First-principles data

DD-r2SCAN gives Ge on N's site in wurtzite AlN [P63mc] (net spin 2 μB at charge +3 and 3 μB at charge +2) (remark: one charge is never the lowest (negative U); one vibration describes it poorly; such values missed their lab check) a Huang Rhys factor (charge +3, from the geometry of charge +2) of 25, an effective phonon energy (charge +3, along the +3/+2 configuration coordinate) of 38 meV, a Huang Rhys factor (charge +2, from the geometry of charge +3) of 53, an effective phonon energy (charge +2, along the +3/+2 configuration coordinate) of 50 meV and an emission width at 0 K (electron capture at charge +3) of 0.51 eV.